Calculated properties

compound	symmetry	system	method	surface energy [J/m²]
Ta2NiSi2	C2/m	(111) surface, no spin	DFT-r2SCAN	2.55
Li2C2O4	P21/c	(110) surface	DFT-r2SCAN	0.33
H1 O1 Zr4	I4<sub>1</sub>md	(110) surface	DFT-r2SCAN	1.78
TaFeB	P-62m	(10-10) surface	DFT-r2SCAN	3.49